DFT results

## Rh2O3(II)-type Al₂O₃, (010) surface, 7.2 Å thick
PBE+D3(BJ) results
E_vac − E_VBM: 6.31 eV

## baddeleyite (ZrO₂), (001) surface, 10.4 Å thick
RPBE results
E_vac − E_VBM: 6.87 eV

## zircon-type ZrSiO₄, (110) surface, 7.0 Å thick
DFT (LDA) results
E_vac − E_VBM: 8.08 eV

## CuInSSe [P3m1], (11-20) surface, 6.0 Å film
DFT-PBEsol results
E_vac − E_VBM: 5.10 eV

## HfSnS3Se [Cm], sheet, 1 layer
DFT-PBE results
remark: doubtful
E_vac − E_VBM: 6.48 eV

## ScIn₂N₃ [Cmc2₁, #36], (100) surface, 5.3 Å thick
DFT-r2SCAN results
E_vac − E_VBM: 5.27 eV

## K2NiF4-type Ba₂PbO₄, (001) surface, 19.9 Å thick
PBE+D3 results
E_vac − E_VBM: 4.02 eV

## YLuO₃ [P6₃/mmc, #194], (112̄0) surface, 7.3 Å thick
DFT-PBEsol results
E_vac − E_VBM: 4.46 eV